PBE gives the NiPdSi2 (001) surface [P21/m, #11] (slab thickness = 11.7 Å) an average DOS within approximately ±0.2 eV of the Fermi level of 0.444 states/eV per atom.
PET-OMAD-S+D3(BJ) (machine-learned potential) predicts that In2Ga2S3Te [Cm] has a shear modulus (VRH average) of 15.11 GPa and a Young's modulus E in the Hill approximation of 38.87 GPa.
HSE06 predicts that the wurtzite BP (10-10) surface (slab thickness = 5.5 Å) has an ionization energy of 5.94 eV.
r²SCAN predicts that the GaLiS2 (11-20) surface [P3m1, #156] (slab thickness = 15.2 Å) has a conduction band minimum below the vacuum level of 4.20 eV.